{"compound": "Ru2GeSi", "space_group": "P21", "method": "r²SCAN", "crystallographic density Dx [g cm⁻³]": 9.20, "formation energy with respect to competing phases [meV/atom]": 18, "cohesive energy Ec [eV per atom]": 5.73}
{"compound": "VMn3O6", "space_group": "No. 146", "method": "r2SCAN+U", "crystallographic density Dx [g cm⁻³]": 4.97}
{"compound": "ZnNi2LiH6", "space_group": "No. 146", "method": "r²SCAN", "crystallographic density Dx [g cm⁻³]": 4.73, "cohesive energy Ec [eV per atom]": 2.71, "electronic DOS g(EF) [per eV per atom]": 0.148}
{"compound": "PbCdPo2", "space_group": "No. 19", "method": "r2SCAN+rVV10", "crystallographic density Dx [g cm⁻³]": 8.70, "cohesive energy Ec [eV per atom]": 2.59}
{"compound": "VGdO4", "space_group": "No. 152", "method": "r²SCAN", "crystallographic density Dx [g cm⁻³]": 4.68, "formation energy with respect to competing phases [meV/atom]": 123, "cohesive energy Ec [eV per atom]": 6.47, "experiment": "VGdO4 (I41/amd): density = 5.47 g/cm³ (single crystal)"}
{"compound": "BiTeCl", "space_group": "No. 164", "method": "r2SCAN+rVV10", "crystallographic density Dx [g cm⁻³]": 6.22, "cohesive energy Ec [eV per atom]": 2.83}
{"compound": "NaNO2", "space_group": "No. 113", "method": "r²SCAN", "crystallographic density Dx [g cm⁻³]": 1.90, "formation energy with respect to competing phases [meV/atom]": 77, "cohesive energy Ec [eV per atom]": 3.77, "experiment": "NaNO2 (Imm2): density = 2.17 g/cm³ (293 K, from specific gravity)"}
{"compound": "MnCr2O4", "space_group": "Fd-3m", "method": "r2SCAN+U", "crystallographic density Dx [g cm⁻³]": 4.91, "formation energy with respect to competing phases [meV/atom]": -46, "experiment": "density = 4.97 g/cm³ (spinel)"}
{"compound": "Mn3MgLi2O8", "space_group": "No. 166", "method": "r2SCAN+U", "crystallographic density Dx [g cm⁻³]": 4.00}
{"compound": "NiK2F4", "space_group": "No. 139", "method": "r2SCAN+U", "crystallographic density Dx [g cm⁻³]": 3.37, "formation energy with respect to competing phases [meV/atom]": -8}
{"compound": "WOsB8", "space_group": "Pmma", "method": "GGA-PBE", "crystallographic density Dx [g cm⁻³]": 9.37, "formation energy with respect to competing phases [meV/atom]": 74, "cohesive energy Ec [eV per atom]": 6.81, "electronic DOS g(EF) [per eV per atom]": 0.21}
{"compound": "Ni3BH2", "space_group": "No. 63", "method": "r²SCAN", "crystallographic density Dx [g cm⁻³]": 7.57, "cohesive energy Ec [eV per atom]": 4.23, "electronic DOS g(EF) [per eV per atom]": 0.315}
{"compound": "ScNaS2", "space_group": "No. 166", "method": "r2SCAN+rVV10", "crystallographic density Dx [g cm⁻³]": 2.76, "cohesive energy Ec [eV per atom]": 4.91}
{"compound": "Sn5Sb2Te8", "space_group": "No. 164", "method": "r2SCAN+rVV10", "crystallographic density Dx [g cm⁻³]": 6.37, "formation energy with respect to competing phases [meV/atom]": 13, "cohesive energy Ec [eV per atom]": 3.08, "electronic DOS g(EF) [per eV per atom]": 0.03}
{"compound": "Mn2Rb3Cl7", "space_group": "No. 139", "method": "r2SCAN+U", "crystallographic density Dx [g cm⁻³]": 3.02, "formation energy with respect to competing phases [meV/atom]": -1, "experiment": "density = 3.06 g/cm³ (Sr3Ti2O7 type, X-ray density)"}
{"compound": "LiAgSe", "space_group": "Fddd", "method": "r²SCAN", "crystallographic density Dx [g cm⁻³]": 5.44, "formation energy with respect to competing phases [meV/atom]": 14, "cohesive energy Ec [eV per atom]": 3.09}
{"compound": "W3Ba2Na2O12", "space_group": "No. 1", "method": "r²SCAN", "crystallographic density Dx [g cm⁻³]": 5.10, "formation energy with respect to competing phases [meV/atom]": 87, "cohesive energy Ec [eV per atom]": 5.97}
{"compound": "Ir3GaSe5", "space_group": "No. 31", "method": "r2SCAN+rVV10", "crystallographic density Dx [g cm⁻³]": 10.34, "cohesive energy Ec [eV per atom]": 4.80}
{"compound": "NbTaS", "space_group": "No. 129", "method": "r2SCAN+rVV10", "crystallographic density Dx [g cm⁻³]": 9.87, "cohesive energy Ec [eV per atom]": 6.77, "electronic DOS g(EF) [per eV per atom]": 0.632}
{"compound": "OsY6I10", "space_group": "No. 2", "method": "r2SCAN+rVV10", "crystallographic density Dx [g cm⁻³]": 5.27, "formation energy with respect to competing phases [meV/atom]": 0, "cohesive energy Ec [eV per atom]": 4.29}
{"compound": "La4AsP2", "space_group": "No. 36", "method": "r²SCAN", "crystallographic density Dx [g cm⁻³]": 5.51, "formation energy with respect to competing phases [meV/atom]": 33, "cohesive energy Ec [eV per atom]": 5.17, "electronic DOS g(EF) [per eV per atom]": 0.59}
{"compound": "Cu3Y2O6", "space_group": "No. 12", "method": "r²SCAN", "crystallographic density Dx [g cm⁻³]": 5.70, "cohesive energy Ec [eV per atom]": 5.42}
{"compound": "Mn2Na14O9", "space_group": "No. 147", "method": "r²SCAN", "crystallographic density Dx [g cm⁻³]": 2.72, "formation energy with respect to competing phases [meV/atom]": 19, "cohesive energy Ec [eV per atom]": 3.36}
{"compound": "TmPd2Ge2", "space_group": "I4/mmm", "method": "r²SCAN", "crystallographic density Dx [g cm⁻³]": 9.80, "formation energy with respect to competing phases [meV/atom]": 17, "electronic DOS g(EF) [per eV per atom]": 0.47}